First-principles data

- reaction Ru(MeCp)2* + H* → Ru(MeCp)* + MeCpH* on Ru(0001), MeCpH: 1-methylcyclopentadiene: r²SCAN+rVV10//rev-vdW-DF2 (remark: the same calculation in rev-vdW-DF2 missed its lab check; the path may rise further; only an estimate, as no saddle converged) activation barrier from the separately adsorbed reactants 1.43 eV
- the reaction Al(CH3CH(CH2)CH3)3I* + TiI3* → Al(CH3CH(CH2)CH3)2I* + Ti(CH3CH(CH2)CH3)I3* on Al-terminated Al3Ti(110): optB88-vdW//rev-vdW-DF2 (remark: the same calculation in rev-vdW-DF2 missed its lab check; only an estimate, as no saddle converged) activation barrier from the separately adsorbed reactants 1.03 eV
- elementary step CH3CHC(O)CHCHC* + O* → CH2CHC(O)CHCHC* + OH* on Rh(211): r²SCAN+rVV10//rev-vdW-DF2 (remark: the same calculation in rev-vdW-DF2 missed its lab check; the slab's lower magnetic state isn't used) activation barrier from the separately adsorbed reactants 1.25 eV
- elementary step *Zn(C2H5) + *H → *Zn + *C2H6 over W(110): RPBE//rev-vdW-DF2 (remark: a lower path, on which other bonds change too, may exist) activation barrier from the separately adsorbed reactants 1.73 eV
- elementary step CH3C(O)CHC(O)CH2O* + O* → CH3C(O)CHC(O)CHO* + OH* on Cu(111): RPBE//rev-vdW-DF2 activation barrier from the separately adsorbed reactants 0.68 eV
- the reaction TiF4* + SiH3* → TiF3* + SiH3F* on Si-terminated C49-TiSi2(021) (axes a < c < b): optB88-vdW//rev-vdW-DF2 (remark: the same calculation in rev-vdW-DF2 missed its lab check; only an estimate, as no saddle converged; further bonds break past the saddle) activation barrier from the separately adsorbed reactants 0.53 eV
- the reaction NH3* + F* → NH2* + HF* on Si-terminated tetragonal MoSi2(112): optB88-vdW//rev-vdW-DF2 (remark: the same calculation in rev-vdW-DF2 missed its lab check; the top lies below the separated reactants or products) activation barrier from the separately adsorbed reactants 1.11 eV
- the reaction Ru(C2H5)F4* + H* → RuF4* + C2H6* on Al-terminated RuAl(100): optB88-vdW//rev-vdW-DF2 (remark: the same calculation in rev-vdW-DF2 missed its lab check; the saddle is only one stage's, and another may be higher; a much lower path may exist; DFT didn't follow the whole path) activation barrier from the separately adsorbed reactants 1.42 eV